Task: estimate the r²SCAN+rVV10 with HSE06 band edges result for Fm-3m VN(100) on Fd-3m ZnAl2O4(100) (remark: this method failed a lab check: a barrier's change between two metals on one substrate).
Answer: barrier height ΦBn 2.75 eV and barrier height ΦBp 3.29 eV